Calculated properties

Q: What does GGA-PBEsol give for HfZnTe (No. 129)?
A: The crystal density is 9.95 g cm⁻³, the decomposition energy (negative if stable) is 192 meV atom⁻¹ and the DOS(EF) is 0.87 per eV per atom.

Task: estimate the HSE result for stillwellite-type BaBAsO5.
Answer: calculated VBM–CBM gap 5.82 eV